Calculated properties

[r2SCAN] SrAg2RhF8 (P2/m, #10): one-dimensional rms displacement of Ag atoms at 298 K = 0.121 Å, one-dimensional rms displacement of Sr atoms at 298 K = 0.115 Å, one-dimensional rms displacement of Rh atoms at 298 K = 0.090 Å, one-dimensional rms displacement of F atoms at 298 K = 0.128 Å